Computed values

Q: What does r2SCAN+D3(BJ) give for P substituting for S (next to 1 Mo and 2 Re) in NbMo2ReS8 (space group Pmm2) (1 in 16)?
A: The electronic DOS in a window of about ±0.4 eV centered on the Fermi energy is 0.276 states/eV per atom.